Computed values

DFT-PBEsol run on rutile TiO2 with 1 Ce for Ti in 16 formula units, stress-free, space group Cm (remark: not checked against measurements; the rutile cell can't hold a distortion that may lower it; its symmetry isn't settled) finished: lowest zone-centre optical mode frequency (48-atom cell, LO–TO splitting neglected) = 9 cm-1, highest optical phonon frequency at q = 0 (48-atom cell, no non-analytical correction) = 797 cm-1
r2SCAN+rVV10 run on bare Ru(0001), band of the symmetric Ru-N stretch of N bonded to two C and two Ru (mixed with the motion of the slab's own bonds; one mode per cell) at the reacting site before the step SiMe3* → SiMe2* + Me* (earlier: SiMe3(NMe2) dissociates at its bond to NMe2), 1.0 nm² cell (remark: such values missed their lab check in r2SCAN+rVV10) finished: harmonic frequency = 309 cm-1, harmonic frequency with H replaced by D = 288 cm-1
DFT-HSE06 run on O-vacancy defect near the interface of an amorphous Al₂O₃ film on amorphous SiO₂, 5.2 Å into the amorphous Al2O3 from interface 1, total charge 0, reaction: among the atoms of the O vacancy + H2, a step that breaks Al-O, Al-H, Al-H, Al-O, Al-H and Al-O and forms Al-O, Al-O, Al-O and Al-H (remark: one path at one site in one model; not checked against measurements) finished: IS energy referenced to the separated reactants, neutral site and gas-phase H₂ = -1.27 eV
RPBE//r2SCAN+rVV10 run on clean InN(0001)-2×2 with In adatoms, reaction Ga(C2H5)3(g) → Ga(C2H5)2* + C2H5* (dissociative adsorption; Ga(C2H5)2 goes to the In adatom and C2H5 to the In rest atom) at an adatom and the nearest rest atom (bare In and bare In), 1.30 nm² cell (remark: r2SCAN+rVV10 missed its lab check on barriers; a barrierless path may exist; a lower path may exist; its electronic state is in doubt) finished: relative energy of the transition state (zero = separated reactants) = 0.52 eV
optB88-vdW//rev-vdW-DF2 run on surface reaction (CH₃)₂NNH₂(ads) → N(CH₃)₂(ads) + NH₂(ads) on PF₃-covered Ir(111) (2.9 PF₃ per nm²), surface cell area 1.03 nm² (remark: the same calculation in rev-vdW-DF2 missed its lab check on clean surfaces' barriers; any barrier to entering the layer is left out) finished: TS energy vs. gas-phase reactant = -1.84 eV
HISS run on a Si vacancy near the interface of Si3N4 on Si(001), 3.8 Å into the Si from interface 1, at a site bonded to 4 Si, Fermi level at the VBM of Si, against Si (remark: one site in one model; the defect moves or rebonds away from this site; includes a wider rearrangement of the stack; the carrier is trapped on other atoms nearby; not converged with the cell's size; not checked against measurements) finished: E_f (q = 0) = 3.15 eV
DFT-r2SCAN run on IrO2 [P42/mnm], interstitial Mg (remark: not checked against measurements) finished: heat of solution of Mg from bulk magnesium = -0.79 eV
harmonic transition-state theory on r2SCAN+rVV10//rev-vdW-DF2 run on Si₃H₈(ads) → SiH₃SiH₂(ads) + SiH₃(ads) on NbSi₂(101̄2) (Si termination, Cl precoverage 9.1 nm⁻²), surface cell area 1.53 nm² (remark: the same calculation in rev-vdW-DF2 missed its lab check on clean surfaces' barriers; the layer has a lower arrangement that the search missed; the surface itself rearranges; the layer rearranges into a higher form than its reference, and a lower one may exist; the search may have missed a lower arrangement of the layer; may include a further rebuilding of the surface; getting through the layer probably has a higher barrier; only an estimate, as no saddle converged) finished: log10 of the unblocked reaction probability per gas-surface encounter at 300 °C (no blocking by the layer) = -17.5
r2SCAN+rVV10 run on polar orthorhombic (Pca21) HfO2 with La on 6.25% of the cation sites and Ta on 6.25% of the cation sites, (001) film at +2% biaxial strain, one quasi-random Hf28La2Ta2O64 cell, uniform polarization reversal with the polar and spacer layers swapping roles (remark: the band's highest image may be no saddle) finished: V‡ per cation site = 35.12 Å^3, theoretical band-gap energy (at the transition state) = 4.29 eV
DFT-r2SCAN run on baddeleyite-type hafnium oxide, Si–W complex (Si_Hf–W_Hf), net magnetization 1 μB (q = +1), 2 μB (q = 0), metastable geometry for q = 0 (remark: the host also self-traps holes; such barriers missed their lab check, and real ones can be far lower) finished: classical barrier for hole capture at charge state 0 (configuration-coordinate diagram) = 1.92 eV, Marcus activation energy for hole capture by the defect in charge state 0 = 1.66 eV
r2SCAN on HSE06 geometries run on 3C-silicon carbide, P–vacancy complex (P_Si–V_Si), 3C polytype, charge 0, spin 3/2, about Cs symmetry, nucleus: Si with 4 C at 1.83 to 1.92 Å, 4.91 Å from the atom with the most spin, mean of 2 alike finished: atomic spin population (Voronoi partitioning) = 0.005 electrons
DFT-HSE06 run on rutile TiO2 [P42/mnm], Mo on Ti's site, net spin 0 μB at charge +2 and 1 μB at charge +1 (remark: depends on the cell's size; such energies were too low in their lab check) finished: E_em^vert (e⁻ capture, initial q = +2) = 0.10 eV, vertical photoionization energy for electron emission from charge state +1 = 2.27 eV
DFT-PBEsol run on polar orthorhombic Hf₀.₅Zr₀.₅O₂ (space group 29) with cation-site Lu at 6.25% and compensating O vacancies on 1.56% of the O sublattice, epitaxial constraint: polar phase (001), biaxial strain +2%, orientation of lowest energy for this phase, 1 SQS, Hf₁₅Zr₁₅Lu₂O₆₃ (remark: not checked against measurements) finished: energy difference from the polar Pca2_1 film, E − E_film(Pca2_1) = -13.6 meV per formula unit
harmonic transition-state theory on RPBE//rev-vdW-DF2 run on surface reaction SiHCl₃* → SiCl₃* + H* on silicon-terminated NiSi₂(111) precovered with 7.8 CO/nm², surface cell area 1.15 nm² (remark: the surface itself rearranges; the layer rearranges into a lower form than its reference; the layer has a lower arrangement that the search missed; counts from the reactant's rearranged layer; the top may be too high, as its layer is in a higher form than the reactant's; the layer is metastable; only an estimate, as no saddle converged; may be too fast, as any rise to the separated fragments isn't counted; the reactant is unbound in this method, so this means little) finished: base-10 logarithm of the forward reaction rate constant in s⁻¹ at 200 °C = 1.2, base-10 logarithm of the forward reaction rate constant in s⁻¹ at 300 °C = 3.0, base-10 logarithm of the forward reaction rate constant in s⁻¹ at 400 °C = 4.3
G0W0@ωB97X-D3(BJ)//ωB97X-D3(BJ) run on gaseous AlMe2(NHMe), name: dimethyl(methylamido)aluminium (remark: not checked against measurements) finished: ionization energy of occupied level 2, counted from the highest, degenerate levels grouped = 10.1 eV, ionization energy of occupied level 3, counted from the highest, degenerate levels grouped = 11.3 eV, ionization energy of occupied level 4, counted from the highest, degenerate levels grouped = 13.0 eV, ionization energy of occupied level 5, counted from the highest, degenerate levels grouped = 13.7 eV, ionization energy of occupied level 6, counted from the highest, degenerate levels grouped = 14.5 eV, ionization energy of occupied level 7, counted from the highest, degenerate levels grouped = 14.6 eV
LAK on r2SCAN geometries run on amorphous InGaZnO_x (In/Ga/Zn molar ratio 2/1/2), O atom (bonded to 3 In and 1 Ga; 2.98 Å from the defect) at interstitial H (charge -1; as H on metal; nearest metals Zn at 1.6 Å, Ga at 1.8 Å, In at 2.8 Å, In at 3.1 Å and In at 3.3 Å) (remark: such values missed their lab check; a learned potential made the glass; usually not the lowest form at this charge) finished: C_Q (e²qQ/h) of ¹⁷O = 4.03 MHz
DFT-r2SCAN run on one additional O atom incorporated in an amorphous Ni₅₀Zr₅₀ matrix, cell-averaged, highest barrier point of the easiest cell-spanning diffusion path (remark: a learned potential made the glass) finished: O–host nearest-neighbor distance = 1.94 Å, oxygen coordination number = 4.3
binary-encounter-Bethe (BEB) theory on G0W0 levels//ωB97X-D3(BJ) run on gaseous TaCl5(PMe3), name: pentachloro(trimethylphosphine)tantalum (remark: not checked against measurements) finished: total ionization cross section at an incident electron energy of 10 eV = 0.00933 Å², total ionization cross section at an incident electron energy of 12 eV = 1.00 Å², total ionization cross section at an incident electron energy of 15 eV = 5.36 Å², total ionization cross section at an incident electron energy of 20 eV = 14.1 Å², total ionization cross section at an incident electron energy of 30 eV = 25.6 Å², total ionization cross section at an incident electron energy of 50 eV = 34.1 Å²
DFT-HSE06 run on alpha-quartz silica [P3₂21], Al–C complex (Al_Si–C_O), global-minimum configuration found for each charge state (remark: depends on the cell's size; not checked against measurements) finished: minimum eigenvalue of the elastic dipole tensor P(q = +1), electron chemical potential at the VBM (positive for a defect that expands the host) = -20.7 eV, median eigenvalue of P_ij for q = +1 and E_F = E_v (positive = lattice expansion) = 5.7 eV, largest eigenvalue of the defect force-dipole tensor at charge +1, with the Fermi level at the valence band edge (positive when the defect expands the lattice) = 11.7 eV
ωB97M-V//PBE0-D3(BJ) run on gas-phase reaction NbCl5(NH3) → NbCl5 + NH3 (remark: not checked against measurements) finished: reaction Gibbs free energy at 500 K and 1 bar = 40 kJ/mol, reaction Gibbs free energy at 700 K and 1 bar = 14 kJ/mol
r2SCAN+rVV10 run on Ca-substituted ZnO in the layered hexagonal phase, kept flat, with Ca at 25% cation-site occupancy, pinned to the wurtzite polymorph's (0001) surface mesh, biaxial in-plane strain of +3%, cation disorder from a single Zn₃₆Ca₁₂O₄₈ SQS finished: cell volume normalized per cation site = 24.28 Å^3, c/a axial ratio = 1.340, mean in-plane stress (tensile positive) = -4.4 GPa
DFT-r2SCAN run on zinc blende Si₀.₅Ge₀.₅, substitutional Au impurity at the Si site, atomically ordered alloy, net magnetization 1 μB/cell (q = 0), 0 μB/cell (q = -1) (remark: the spin is unsure; from an extrapolated curve; such barriers missed their lab check, and real ones can be far lower) finished: E_b,n (classical, CC diagram, q = 0 before capture) = 0.21 eV
DFT-PBEsol run on saturated AlN(101̄0) with one Al–OH bond per topmost Al and one N–H bond per topmost N, band of the antisymmetric C-H stretch of CH3 bonded to Si (6 modes per cell) at the reacting site after the step O-H* + SiMe3(NMe2) → O-SiMe3* + HNMe2, cell area 0.9 nm² (remark: not checked against measurements; the product may have lower forms; rough, from few k-points) finished: in-plane IR intensity per cell (x + y) = 30 km/mol
transition-state theory on r2SCAN+rVV10 run on a-Zn₂SiO₄, reaction Si-O + H2 → Si-H + H-O of one molecule with one Si-O bond, for one 1.68 Å bond taken as typical, with O (coordinated to 1 Si and 3 Zn, at 87°, 108° and 108° to the bond) displaced from the attacked Si (4-fold coordinated by O) (remark: not checked against measurements; a learned potential made the glass; other bonds change too; reducing the cations instead may be far more favourable; the highest of 2 saddles; no tunnelling or back reaction) finished: base-10 logarithm of the ZPE-inclusive rate prefactor in s⁻¹ at 25 °C = 11.4, base-10 logarithm of the ZPE-inclusive rate prefactor in s⁻¹ at 400 °C = 11.9, base-10 logarithm of the ZPE-inclusive rate prefactor in s⁻¹ at 900 °C = 12.0
binary-encounter-Bethe (BEB) theory on G0W0 levels//ωB97X-D3(BJ) run on gaseous SeOBr, name: bromooxoselenium (remark: this method missed its lab check) finished: peak total electron-impact ionisation cross-section = 9.42 Å²
DFT-r2SCAN run on amorphous InGaZnO_x (In/Ga/Zn molar ratio 1/4/1), Ga atom (bonded to 4 O; 3.56 Å from the defect) at interstitial H (charge +1; as a hydroxyl; nearest metals Ga at 2.4 Å, Ga at 2.6 Å, In at 2.6 Å, Zn at 2.8 Å and In at 3.3 Å) (remark: such values missed their lab check; a learned potential made the glass; includes a lasting rearrangement of the glass) finished: ⁷¹Ga quadrupole coupling C_Q (eQV_zz/h) = 14.6 MHz, quadrupole asymmetry parameter η = 0.39
DFT (LDA) run on Hf₀.₅Zr₀.₅O₂ (polar orthorhombic, No. 29) doped with Sc on 3.12% of cation sites and F on 1.56% of anion sites, fully relaxed, one Zr₁₆Hf₁₅ScO₆₃F special quasirandom structure (SQS), single-domain, x_1 along the long axis and x_3 along P, with P referenced to fluorite (remark: not checked against measurements) finished: d33 piezoelectric coefficient = -2.8 pm/V, d31 piezoelectric coefficient = -1.1 pm/V, d32 piezoelectric coefficient = -2.3 pm/V, d15 piezoelectric coefficient = -1.9 pm/V, d24 piezoelectric coefficient = 7.9 pm/V, effective d33,f of a film clamped by its substrate, along c = -4.02 pm/V
PBE0-D3(BJ)/SMD//B3LYP-D4 run on the aqueous cleavage of the Si-Ge bond of SiH2(GeH3)-GeH3 (a cluster model of SiGe) by water, 6 further explicit waters, in pure water, associative path (remark: this method missed its lab check; in ωB97M-V/SMD it lies below a neighboring minimum, so is no barrier from that side) finished: free energy of TS1 with respect to the isolated reactants at 25 °C (Si–O formation with 2 H transfers) = 86.2 kJ/mol, free energy of the third transition state (2 hydrogen transfers) relative to the isolated reactants at 25 °C = 81.4 kJ/mol
HSE06 on r2SCAN geometries run on amorphous InGaZnO_x (In/Ga/Zn molar ratio 2/3/1), O atom (bonded to 2 In and 1 Zn; 2.80 Å from the defect) at interstitial H (charge -1; as H on metal; nearest metals Ga at 1.7 Å, Zn at 1.8 Å, Ga at 2.7 Å, Ga at 3.1 Å and In at 3.2 Å) (remark: such values missed their lab check; a learned potential made the glass; usually not the lowest form at this charge) finished: C_Q (e²qQ/h) of ¹⁷O = 6.81 MHz
DFT-r2SCAN run on molybdenum disilicide [P6₂22], C40-type, [101̄0] tensile loading, transverse and shear stresses relaxed (remark: not checked against measurements; treated as a metal, though r2SCAN gives it a small gap) finished: engineering strain corresponding to the ideal tensile strength = 13.9 %
r2SCAN on HSE06 geometries run on alpha-Al2O3 [R-3c], C on O's site next to F on O's site, charge +1, spin 1, about C1 symmetry, nucleus: F with 2 Al at 1.87 to 1.97 Å, part of the defect, 2.74 Å from the atom with the most spin (remark: the ground state is unsure) finished: atomic spin population (Voronoi partitioning) = 0.002 electrons
rev-vdW-DF2 run on SiH(NMe2)3 adsorbed on bare Pd(111), molecularly adsorbed at 0.95 per nm² (remark: the same calculation in r2SCAN+rVV10 missed its lab check; partly dissociated, with a bond stretched by over 18%; at best metastable, as a reacted form is lower in r2SCAN+rVV10) finished: adsorption energy (negative if bound) = -1.49 eV